First-principles data

NdSn2Sb2 in Fmmm | r2SCAN+rVV10 | density: 7.21 g/cm^3 | decomposition energy ΔE_d (compound minus competing phases): 51 meV per atom | N(E_F): 0.38 per eV per atom
Mg3 Nd1 in P63/mmc | DFT-PBE | density: 3.39 g/cm^3 | decomposition energy ΔE_d (compound minus competing phases): 52 meV per atom | N(E_F): 1.06 per eV per atom